DFT results

Within PBEsol ΔSCF on r²SCAN+rVV10 geometries, an Ir atom (bonded to 5 C, and to 3 Ir of the surface) of intact adsorbed (1,5-cyclooctadiene)(ethylcyclopentadienyl)iridium on bare Ir(111) slab (adsorption density 0.63 nm⁻²) (remark: its lab check passed, but had no case like this; partly dissociated, with a bond stretched by over 18%; less sure for a transition metal in a compound) is found to have a core-level Ir 4f7/2 binding energy (from the Fermi level, calibrated to one measured line) of 60.73 eV and a core-level Ir 4f7/2 binding-energy shift (relative to the substrate's own line) of -0.08 eV.